ordered Mg0.4Zn0.6O (R3m), under uniaxial strain of -3% in the [0001] direction, other dimensions fixed by SevenNet-0 (machine-learned potential) => elastic strain energy 7.453 meV/atom, uniaxial stress (tension positive) -6.459 GPa
PtPdNi2Ge4 (Pm), (001)-plane biaxial strain: +0.75% by MACE-MPA-0 (machine-learned potential) => elastic strain energy 0.887 meV/atom, mean in-plane stress σ∥ (positive = tensile) 1.230 GPa
KZnP (P6_3/mmc), (0001) plane strained biaxially by +2%, remaining dimensions unchanged by r2SCAN meta-GGA => elastic strain energy 8.048 meV/atom, mean in-plane stress σ∥ (positive = tensile) 2.919 GPa
GaS (gallium(II) sulfide), nanosheet, +0.8% in-plane uniaxial strain perpendicular to the shortest lattice vector by DFT (PBE) => elastic strain energy 0.330 meV/atom, 2D uniaxial stress σ (positive in tension) 0.615 N/m
AgBiO2 (C2/m), +2.4% uniaxial strain along [001] by PET-OMat-S (machine-learned potential) => elastic strain energy 1.546 meV/atom, uniaxial stress (tension positive) 0.964 GPa
Al2PAs (P3m1), +1% uniaxial strain along [11-20] by GFN1-xTB (tight binding) => elastic strain energy 0.589 meV/atom, uniaxial stress (tension positive) 0.870 GPa
RbZrBr3 (P6_3/mmc), [1-100]–[11-20] shear strain: +3% by PET-OMat-S (machine-learned potential) => elastic strain energy 0.509 meV/atom, shear stress 0.155 GPa
InGaAlAs3 (Imm2), (100) plane strained biaxially by +3%, remaining dimensions unchanged by PET-OMAD-S (machine-learned potential) => elastic strain energy 19.03 meV/atom, mean in-plane stress σ∥ (positive = tensile) 3.861 GPa